Simulation summary

r2SCAN + SOC predicts that C₁₅H₁₅Cl₅Cu₅N₃S₃ (Cm) has a SOC-corrected r2SCAN band gap of 1.61 eV.

r2SCAN+rVV10 predicts that Re2OF8 (C2/m) has an average volume per atom of 14.0 Å³ per atom.

r²SCAN gives Rb₃AuF₈ (P6₃mc) a theoretical VBM–CBM gap of 0.44 eV.

r²SCAN predicts that Sc4NiGa12 (Im-3m) has a Sc 3d partial density of states at the Fermi level per eV per Sc atom of 0.42, a Ni 3d partial density of states at the Fermi level per eV per Ni atom of 0.18, a Ga 4s partial density of states at the Fermi level per eV per Ga atom of 0.043 and a Ga 4p partial density of states at the Fermi level per eV per Ga atom of 0.12.

r²SCAN predicts that YPtP (P6₃/mmc) has an intensity reflection coefficient at 450 nm of 36 %, an intensity reflection coefficient at 550 nm of 40 %, an intensity reflection coefficient at 633 nm of 40 % and an intensity reflection coefficient at 650 nm of 41 %.

r²SCAN predicts that Mg₂TaN₃ (C2/c) has a me* (DOS) of 1.1 m₀, a 300 K effective density of conduction-band states NC of 3.1e+19 cm^-3, an energy of the next conduction band above the lowest one of 1.35 eV, a hole mass of 0.66 m₀, a hole DOS mass mdh of 0.71 m₀ and a Nv at 300 K of 1.5e+19 cm^-3.

r2SCAN+rVV10 predicts that C₂₆H₂₈CdN₄O₈ (P1̄) has a dNN(N–Cd) of 2.28 angstrom.

r2SCAN+rVV10 gives Y₆SiP₂Te₃ (C2/m) an average Bader charge of Y of 1.74 e, an average Bader charge of Si of -2.17 e, an average Bader charge of P of -2.04 e and an average Bader charge of Te of -1.41 e.

r2SCAN shifted to the HSE06 gap predicts that La2ZnTiO6 (P21/c) has an index of refraction at 589 nm for light polarized 46° from the c-axis of 2.20, a RI at 589 nm (along b) of 2.21 and a refractive index at 589 nm in a direction 10° from the a axis of 2.22.

r2SCAN+rVV10 predicts that Y₄Sb₂TeSe (P2/m) has a dNN(Y–Sb) of 2.99 angstrom, a dNN(Y–Se) of 3.00 angstrom and a dNN(Y–Te) of 3.07 angstrom.

r2SCAN+U gives Cu₃Mn₂O₈ (P1̄) a formation energy per atom of -1.05 eV atom⁻¹.

r²SCAN gives MgZr3 (Pmmn) a hyperbolic bandwidth of 0.00 eV and a mean imaginary dielectric constant ε₂ due to interband transitions at wavelengths of 800 to 2500 nm of 48.

HSE06 predicts that CsYbS₂ (R3̄m) has a theoretical smallest direct band-gap energy Eg,dir of 2.40 eV.

r²SCAN gives CaLaAu₄Zn₂ (P4/mmm) an average Bader charge of Ca of 1.40 e, an average Bader charge of La of 1.64 e, an average Bader charge of Au of -0.90 e and an average Bader charge of Zn of 0.27 e.

r²SCAN predicts that Ba₃AgGa₄ (Pmmn) has a gallium 4p occupation number per atom of 2.6 and a centre of gravity of the occupied Ga 4p states with respect to the Fermi energy of -1.85 eV.

r²SCAN gives ZrTiMoRh (P4mm) an interband contribution to ε2 at 3 eV of 18 and an interband contribution to ε2 at 5 eV of 12.